First-principles data

At the r2SCAN level, Cr2PtN [Pmmn] shows an enthalpy of formation of -0.50 eV per atom. According to r2SCAN, W2Ru5ZnB2 [P4/mbm] has an optical reflectivity R at 450 nm of 55 %, an optical reflectivity R at 550 nm of 53 %, an optical reflectivity R at 633 nm of 54 % and an optical reflectivity R at 650 nm of 55 %. According to r2SCAN+rVV10, monoclinic lead(II) phosphate has a calculated min. direct gap (incl. SOC) of 3.77 eV. According to r2SCAN+rVV10, AgSb3 [R-3m] has a zz component of the Ag electric-field-gradient tensor in its principal axis system of 0.97 ×10²¹ V/m² and an Ag quadrupolar asymmetry parameter ηQ of 0.00. According to HSE06, BiNi2SnO6 [R3] has a maximum magnitude of the atomic-sphere moment μ(Ni) of 1.72 μB, a maximum magnitude of the atomic-sphere moment μ(O) of 0.17 μB and a maximum magnitude of the atomic-sphere moment μ(Bi) of 0.10 μB. According to r2SCAN, HfTaB4 [Immm] has a 11 component of the elastic stiffness tensor in Voigt notation of 622 GPa, a 12 component of the elastic stiffness tensor in Voigt notation of 106 GPa, a 13 component of the elastic stiffness tensor in Voigt notation of 168 GPa, a 22 component of the elastic stiffness tensor in Voigt notation of 628 GPa, a 23 component of the elastic stiffness tensor in Voigt notation of 170 GPa and a 33 component of the elastic stiffness tensor in Voigt notation of 451 GPa. At the r2SCAN+U+rVV10 shifted to the HSE06 gap level, MnAl(HPO4)2(OH)·6H2O [P-1] shows an E_onset (direct absorption, α = 1/μm) of 7.31 eV, a calculated blueshift of the absorption onset from the bandgap of 1.88 eV, an E_onset (direct absorption, α = 10/μm) of 8.64 eV, an optical absorption coefficient for vertical transitions at a wavelength of 589 nm of 0.00 per μm and a η_max of an ideal 0.5 μm thick solar cell (direct transitions only) of 0.0 %. At the r2SCAN level, Ba2Au6ZnGa [R-3m] shows a magnitude of the Zn quadrupole coupling constant of 18.1 MHz, a highest nuclear quadrupole resonance frequency of zinc of 5.44 MHz, a zz component of the Ga electric-field-gradient tensor in its principal axis system of 5.84 ×10²¹ V/m², a Ga quadrupolar asymmetry parameter ηQ of 0.00, a magnitude of the Ga quadrupole coupling constant of 24.1 MHz and a highest nuclear quadrupole resonance frequency of gallium of 12.1 MHz.